Computed values

| Compound | Symmetry | Case | Theory | Remark | Result |
|---|---|---|---|---|---|
| Mo<sub>4</sub>BP<sub>3</sub> | P6<sub>3</sub>/mmc, #194 | - | PBEsol | - | B<sub>0</sub> 242 GPa |
| hafnium oxysulfide | R-3m, #166 | - | HSE06 | - | calculated bandgap 3.40 eV |
| Mn<sub>6</sub>Co<sub>5</sub>Ge | Cmmm, #65 | - | r²SCAN | - | maximum local moment m<sub>max</sub> 3.23 Bohr magnetons; volume magnetization μ<sub>0M</sub> 2.13 T; abs(P(E<sub>F</sub>)) 12 %; energy of the lowest non-ferromagnetic order relative to the ferromagnetic state 75 meV per magnetic atom |
| Tm<sub>6</sub>YS<sub>8</sub> | Fm-3m, #225 | - | r²SCAN | 4f moments left out | magnetization M 0.00 μ_B/atom |
| trigonal zirconium(IV) molybdate | P-31c, #163 | - | r²SCAN+rVV10 | - | G 18 GPa; Young's modulus 46 GPa |
| HgMo<sub>2</sub>Te<sub>4</sub> | P-3m1, #164 | - | r²SCAN+rVV10 | - | cell volume per atom 26.7 Å³ per atom |
| CdAu<sub>2</sub>SiTe<sub>4</sub> | I-42m, #121 | - | HSE06+D3 | - | ΔH<sub>f</sub> -0.10 eV atom⁻¹ |
| (100) KNiF<sub>5</sub> surface | P2<sub>1</sub>2<sub>1</sub>2<sub>1</sub>, #19 | treated as non-magnetic | r²SCAN | - | surface formation energy 0.18 J m⁻² |
| KBa<sub>2</sub>Nb<sub>4</sub>O<sub>12</sub> | I4/mmm, #139 | start: PBEsol | G0W0 from PBEsol | - | G_0W_0(PBEsol) QP spectral weight Z at the Fermi energy 0.64; G0W0/PBEsol relative band narrowing at E<sub>F</sub> 1 %; G0W0 occupied bandwidth (PBEsol starting point) 0.50 eV |
| Nb<sub>4</sub>BAs<sub>3</sub> | P6<sub>3</sub>/mmc, #194 | spin-orbit: if heavy | isotropic Eliashberg theory in r²SCAN | - | superconducting critical temperature T<sub>c</sub> (isotropic Migdal–Eliashberg, r2SCAN, with any spin–orbit coupling correction) 0.0 K |
| (102) Mg<sub>3</sub>TiVN<sub>5</sub> surface | P2<sub>1</sub>, #4 | - | r²SCAN | - | surface formation energy 1.72 J m⁻² |
| GeBr4 | P-43m | - | r²SCAN+rVV10 | - | G 4 GPa; Young's modulus 9 GPa |